Computed values

Calculations on Sn substituting for Mo in hexagonal CrMoN2 (P63/mmc) (1 of 8 replaced) with LDA (remark: doubtful: it includes the strain energy of another functional's geometry) yield an energy of substitution of 4.89 eV. With PBE+D3(BJ), we obtain for Rh substituting for Pt in trigonal TiPtSe4 (P-3m1) (1 of 6 replaced) an energy of substitution of -0.18 eV. Calculations on P substituting for S (site 3 of 4) in WMo3S4Te4 (P3m1) (1 in 16) with LDA (remark: doubtful: it includes the strain energy of another functional's geometry) yield an energy of substitution of 1.61 eV. With PBE, we obtain for Ga substituting for Si (next to 3 Ge and 1 Si) in cubic ordered Si0.625Ge0.375 (P-43m) (1 of 20 replaced) (remark: doubtful) an energy of substitution of 0.23 eV. With SevenNet-0 (machine-learned potential), we obtain for As substituting for Sn in monoclinic Y2Al3SnSi (Cm) (1 of 4 replaced) an energy of substitution of -0.95 eV. With LDA, we obtain for Sb substituting for Si (site 1 of 4) in trigonal ordered Sn0.2Si0.8C (P3m1) (1 of 16 replaced) (remark: doubtful: it includes the strain energy of another functional's geometry) an energy of substitution of 3.68 eV. With PBE, we obtain for Sb substituting for Si (site 1 of 3) in rhombohedral ordered Ge0.625Si0.375 (R3m) (1 of 12 replaced) (remark: doubtful: it includes the strain energy of another functional's geometry) an energy of substitution of 0.80 eV. Calculations on Pb substituting for Mg (10-fold site) in rhombohedral Mg4AlSb (R-3m) (1 of 16 replaced) with PET-OMat-S (machine-learned potential) yield an energy of substitution of 0.32 eV. With PBE, we obtain for Ge substituting for Ga in hexagonal InGaO3 (P63/mmc) (1 of 6 replaced) (remark: doubtful) an energy of substitution of 1.46 eV. With PBE, we obtain for Ge substituting for Ga in tetragonal Pt6GaBi (P4/mmm) (1 of 4 replaced) an energy of substitution of 0.75 eV. With PBE+D3(BJ), we obtain for C substituting for N in hexagonal AlBNP (P-6m2) (1 of 12 replaced) (remark: doubtful) an energy of substitution of 3.91 eV. Calculations on P substituting for Ge in orthorhombic Si4C3Ge (Amm2) (1 of 4 replaced) with PBEsol yield an energy of substitution of -1.52 eV. With PET-OMat-S (machine-learned potential), we obtain for Sn substituting for Si in alpha-cristobalite SiO2 (P43212) (1 in 8) an energy of substitution of 4.66 eV. Calculations on N substituting for O in tetragonal Ge2CO2 (I-4m2) (-0.5% biaxial strain in the (001) plane (indexed on the ordered cell), 1 in 10) with PBE+D3(BJ) yield an energy of substitution of 4.06 eV. Calculations on Ba substituting for Y in rock-salt YP (Fm-3m) (1 in 16) with PET-OMat-S (machine-learned potential) yield an energy of substitution of 2.85 eV. With PBE+D3(BJ), we obtain for P substituting for S (site 2 of 2) in monoclinic Hf2SSeTe2 (Cm) (1 of 4 replaced) an energy of substitution of 1.89 eV. Calculations on B substituting for C in Si2CGe (R3m) (1 in 7) with PET-MAD-S 1.6 (machine-learned potential) yield an energy of substitution of -1.09 eV. Calculations on Ti substituting for Ta (site 2 of 2) in monoclinic YLuTa2O8 (P2) (1 of 4 replaced) with WC yield an energy of substitution of 2.10 eV. Calculations on Lu substituting for Y in tetragonal YBiO4 (I41/amd) (1 of 4 replaced) with SevenNet-l3i5 (machine-learned potential) yield an energy of substitution of -0.10 eV. Calculations on N substituting for C (next to 3 Si and 1 Sn) in trigonal GeSi2C2Sn (P3m1) (1 of 8 replaced) with LDA (remark: doubtful: it includes the strain energy of another functional's geometry) yield an energy of substitution of -1.10 eV. With AM05, we obtain for W substituting for Hf in Hf2CN (R-3m) (1 in 14) (remark: doubtful: it includes the strain energy of another functional's geometry) an energy of substitution of 2.82 eV. With PBE+D3, we obtain for Se substituting for Te (site 1 of 6) in trigonal BiSb5Te6 (P3m1) (1 of 18 replaced) (remark: doubtful: it includes the strain energy of another functional's geometry) an energy of substitution of -0.10 eV. With PBE, we obtain for O substituting for N (site 2 of 3) in orthorhombic ordered Sc0.75In0.25N (Fmmm) (1 of 16 replaced) an energy of substitution of -2.74 eV. Calculations on Bi substituting for Sn (site 2 of 2) in monoclinic Pb2Sn4Se3Te3 (P2/m) (1 of 8 replaced) with revTPSS (remark: doubtful: it includes the strain energy of another functional's geometry) yield an energy of substitution of 0.74 eV. With MACE-MPA-0 (machine-learned potential), we obtain for Pb substituting for Na in rhombohedral NaScO2 (R-3m) (+4.5% biaxial strain in the (0001) plane, 1/7 doping) an energy of substitution of 2.85 eV. With LDA, we obtain for B substituting for C in trigonal Cr3TaCN3 (P3m1) (1 of 4 replaced) an energy of substitution of 0.56 eV. Calculations on vanadium substituting for W (site 1 of 3) in tetragonal ordered W0.75Mo0.25O3 (P4) (1 of 6 replaced) with PET-OMAD-S (machine-learned potential) yield an energy of substitution of 1.58 eV. Calculations on Sb substituting for Si in Sc4Ir7Si6 (Im-3m) (1 in 12) with PBEsol (remark: doubtful: it includes the strain energy of another functional's geometry) yield an energy of substitution of 1.48 eV. With PBE, we obtain for P substituting for Ge in monoclinic ordered Ge0.125Si0.875 (Pm) (1 of 4 replaced) an energy of substitution of 0.20 eV. With r2SCAN, we obtain for Zr substituting for Y in YCuAsP (P4/nmm) (1 in 8) an energy of substitution of 0.75 eV. With PBE, we obtain for Sb substituting for Ga in rhombohedral In3GaAlP5 (R3m) (1 of 4 replaced) (remark: doubtful: it includes the strain energy of another functional's geometry) an energy of substitution of 2.11 eV. With SevenNet-0 (machine-learned potential), we obtain for N substituting for O in hexagonal YAgO2 (P63/mmc) (1 of 16 replaced) an energy of substitution of 4.47 eV.